Calculations on the point defect Sn$_\text{Al}$ in tetragonal Pt$_{3}$Al (space group P4/mbm) (1 out of 8) with r2SCAN yield a substitution energy of 1.65 eV.
Calculations on the point defect S$_\text{As}$ in β-arsenic telluride (space group R$\bar{3}$m) (1 out of 14) with HSE06+D3(BJ) (remark: doubtful: it includes the strain energy of another functional's geometry) yield a substitution energy of 0.83 eV.